Computed values

| Formula | Symmetry | Case | Functional | Remark | Isotropic ²⁹Si hyperfine coupling a [MHz] | Axial ²⁹Si hyperfine coupling b (A∥ = a + 2b) [MHz] |
|---|---|---|---|---|---|---|
| Si2N2O | No. 36 | F at the O position complexed with F at the O position, charge -1, spin 1/2, about Cs symmetry, nucleus: Si with 3 N at 1.74 to 1.77 Å, 2.94 Å from the atom with the most spin, mean of 2 alike | DD-PBE0 on HSE06 geometries | this charge is never the stable one; the isotropic part lacks core polarization | -11.3 | -0.85 |
| 4H-SiC | P63mc | B on C's site next to Be on Si's site, 4H polytype, charge -2, spin 1/2, on the hexagonal site of Si and the quasi-cubic site of C, about Cs symmetry, nucleus: Si with 3 C at 1.89 to 1.91 Å and 1 B at 1.91 Å, 1.91 Å from the atom with the most spin, mean of 2 alike | r²SCAN on HSE06 geometries | the isotropic part lacks core polarization | 19.9 | -1.87 |
| diamond cubic Si | - | Te at a substitutional site complexed with Sb at a substitutional site, charge 0, spin 1/2, about C3v symmetry, nucleus: Si with 4 Si at 2.36 Å, 4.48 Å from the atom with the most spin, mean of 3 alike | PBEsol on HSE06 geometries | the cell is far too small for this state; the isotropic part lacks core polarization | -17.9 | -0.09 |
| α-quartz SiO2 | - | Cu interstitial defect complexed with Mg at the Si position, charge +2, spin 3/2, about C1 symmetry, nucleus: Si with 4 O at 1.59 to 1.68 Å, 1.68 Å from the atom with the most spin | PBEsol on HSE06 geometries | the isotropic part lacks core polarization | 10.0 | 0.12 |